Crystal; Symmetry; Functional; Result
TaPd7; I4/mmm, no. 139; DFT (r2SCAN); "Ta 5d partial density of states at the Fermi level per eV per Ta atom 0.29; Pd 4d partial density of states at the Fermi level per eV per Pd atom 0.27"
Cu3Ni2RhO6; C2/m, no. 12; r²SCAN+U; "Cu 3d partial density of states at the Fermi level per eV per Cu atom 0.33; Ni 3d partial density of states at the Fermi level per eV per Ni atom 0.24; Rh 4d partial density of states at the Fermi level per eV per Rh atom 1.06; O 2p partial density of states at the Fermi level per eV per O atom 0.32"
U3Al2Si3; I4cm, no. 108; DFT (r2SCAN); "U 6d partial density of states at the Fermi level per eV per U atom 0.33; U 5f partial density of states at the Fermi level per eV per U atom 1.07; Al 3p partial density of states at the Fermi level per eV per Al atom 0.13; Si 3p partial density of states at the Fermi level per eV per Si atom 0.12"
HfFe6Ga6; Immm; DFT (r2SCAN); "Hf 5d partial density of states at the Fermi level per eV per Hf atom 0.59; Fe 3d partial density of states at the Fermi level per eV per Fe atom 0.43; Ga 4s partial density of states at the Fermi level per eV per Ga atom 0.033; Ga 4p partial density of states at the Fermi level per eV per Ga atom 0.20"